Computed values

Formula; Symmetry; Case; Theory; Calculated band gap Eg [eV]; experiment
YIrGa5; P4/mmm; -; HSE; 0.00; -
SnSi2Ge4C; Pm; -; GFN1-xTB (tight binding); 0.00; -
Cs2YLuS4; P-3m1; cell parameters taken from Cs2LaLuS4; GGA-PBEsol; 2.12; -
LaFBr2; P63/mmc; cell parameters taken from LaFI2; CAM-B3LYP; 8.39; -
GaAl5P6; P-4m2; at 3 GPa; GGA-PBEsol; 1.37; -
ZrTa2NbSi2; Cm; -; r²SCAN; 0.00; -
Au3In; Pm-3m; -; HSE; 0.00; -
NbPd2Zn; I4/mmm; -; GGA-PBEsol; 0.00; -
In4Si3GeO14; R-3m; -; r²SCAN; 2.48; -
GeSiC2; R3m; -; HSE; 1.13; -
Ga3P2As; P3m1; (0001)-plane biaxial strain: -0.75%; MS2; 1.63; -
Ga2AsSb; Pmm2; -; HSE; 0.53; GaAs0.5Sb0.5 (alloy, F-43m): band gap = 0.81 eV
Sc5Y3N8; R-3m; -; r²SCAN; 0.36; -
Ca2PdNiZn; Imm2; (001)-plane biaxial strain: +1.5%; HSE; 0.00; -
SrRuTeO6; P312; -; HSEsol; 1.79; -
TaNi2Cu; I4/mmm; -; r2SCAN-L; 0.00; -